DFT results

α-cristobalite SiO2(101) with 4.9 single silanols per nm², band of the O-H stretch of OH bonded to Si (one mode per cell) at the reacting site before the step O-MoOCl3* + NH3 → O-MoOCl2(NH2)* + HCl (earlier: MoOCl4 binds at O-H and loses Cl as HCl), 1.6 nm² cell | r2SCAN+rVV10 (remark: such values missed their lab check in r2SCAN+rVV10) | band position (harmonic approximation): 3810 cm-1 | fundamental frequency in the Morse oscillator model: 3624 cm-1 | harmonic wavenumber ν̃ of the deuterated analogue (D instead of H): 2775 cm-1